Crystal & Symmetry & Case & Theory & Remark & Result & lab value \\
\hline
ZrHf3C4 & P4/mmm & - & r2SCAN-L & - & calculated band gap 0.0 eV & - \\
RuCaP & P4/nmm & - & AM05 & doubtful: it includes the strain energy of another functional's geometry & formation energy -0.9 eV/atom & - \\
V2TaGe6(001) surface & C222 & 19.8 Å thick film & MACE-MPA-0 (machine-learned potential) & - & surface energy 1.1 J/m2 & - \\
Sn6Nb6Ca & P6/mmm & Cd on the Sn site (CdSn) (site 1 of 3), site fraction 1/12 & TM & - & density of states within about 0.4 eV of the Fermi level 0.621 states/eV per atom & - \\
ZnPS3 & R-3 & sheet, 1 layer & rVV10 & - & electron affinity 4.3 eV & - \\
PbO2 (plumbic oxide) & Pnma & (001)-oriented surface, 5.6 Å thick film & r²SCAN & - & surface energy 1.3 J/m2 & - \\
ScSe (scandium monoselenide) & P63/mmc & - & HSE06 & - & density of states within about 0.4 eV of the Fermi level 0.366 states/eV per atom & - \\
GaP (gallium monophosphide) & P42/mnm & (001)-oriented surface, 3.8 Å thick film & PBEsol & - & surface energy 0.7 J/m2 & GaP (zinc-blende, F-43m): surface energy 1.9 J/m² ((110) face) \\